Calculated properties

Task: estimate the r2SCAN+rVV10 result for the etch step F2(g) → 2 F (together on a further Ge), with the surface's Ge-Ge parted (the first reaction of F2 near the Ge-Ge dimer bond of (*Ge)2(*GeH)GeF) on (100) germanium with a 2×1 dimer reconstruction and every dimer atom singly H-terminated (in-plane cell area of 1.28 nm²).
Answer: dipole change Δμ per cell along the outward surface normal (adsorbed-product state minus starting surface) -0.37 e Å

Q: What does r2SCAN+rVV10 give for the etch step (*Si)2(*SiH)Si• + SF4(g) → (*Si)2(*SiH)SiF + SF3(g) (the dangling bond taking F from SF4) on Si(100)-(2×1), with one H on each dimer atom (1.18 nm² cell)?
A: The change Δp in the outward component of the cell's electric dipole moment from the starting surface to the activated complex is -0.39 e Å, the partial atomic charge (Hirshfeld) of the reacting Si in the transition structure is 0.10 e, the partial atomic charge (Hirshfeld) of the reacting S in the transition structure is 0.42 e and the partial atomic charge (Hirshfeld) of the reacting F in the transition structure is -0.16 e.